Computed values

crystal; space group; case; expt.; functional; remark; result
paraelectric hexagonal YMnO3; -; (10-10) biaxial strain, ε = +2%; unstrained YMnO3 (hexagonal P6_3cm, P63cm): ordered moment = 3 μB (for Mn, approximate value, below Neel temperature, neutron diffraction); DFT-PBE; -; largest local magnetic moment (spin contribution) 3.598 μ_B
Co3NiCu4; C2; -0.5% biaxial strain in the (100) plane; -; EAM (force field); -; "energy relative to the unstrained structure 0.571 meV per atom; average in-plane normal stress (+ tensile, − compressive) -1.631 GPa"
fluorite-type SnO2; Fm-3m; -; SnO2 (rutile, P42/mnm): band gap = 3.5 eV; DFT-r2SCAN; -; calculated minimum direct band gap 2.183 eV
MgCd2PAs; P3m1; -; -; DFT-PBEsol; -; formation energy per atom -0.22 eV per atom
ordered Mg0.5Zn0.5O; R-3m; +2% uniaxial deformation along [1-100]; Mg0.5Zn0.5O (alloy): band gap = 4.5 eV (film, metastable solid solution); HSE06@PBE; -; calculated bandgap energy 4.34 eV
Au4NCl; I-4m2; at p = 4 GPa; -; DFT-PBEsol; -; electronic density of states near the Fermi level (within about 0.2 eV) 0.218 states/eV per atom
Ge3Cl8; P21/c; +0.8% uniaxial deformation along [010]; -; rev-vdW-DF2; -; "energy relative to the unstrained structure 0.170 meV per atom; stress along the uniaxial loading direction (positive for tension) 0.278 GPa"
ordered Ga0.875Al0.125P; P-4m2; (001) biaxial strain, ε_∥ = +2.4%, ε_⊥ = 0; -; DFT-PBEsol; -; electron effective mass m* 0.32 m_0
InGa2N3; P3m1; (0001) biaxial strain, ε_∥ = +2%, ε_⊥ = 0; -; DFT-PBEsol; -; "energy relative to the unstrained structure 10.58 meV per atom; average in-plane normal stress (+ tensile, − compressive) 7.047 GPa"
Co2GaSn; P4/mmm; at p = 6 GPa; -; DFT (LDA); -; magnetic moment per atom 0.34 μB per atom
Rh3Te8; R-3; -; -; DFT-r2SCAN; -; electronic density of states near the Fermi level (within about 0.4 eV) 0.294 states/eV per atom
Bi2Te2O; -; sheet; -; DFT-PBE; doubtful; electron affinity 3.92 eV